DFT results

Q: What does a collision-limit estimate on ωB97M(2)//PBE0-D3(BJ) give for the gas-phase reaction SiF4(NH2Me) → SiF4 + MeNH2 (remark: not checked against measurements; at the collision or kT/h limit)?
A: The log10 of an upper bound on the high-pressure rate constant in s⁻¹ (300 °C) is 13.1.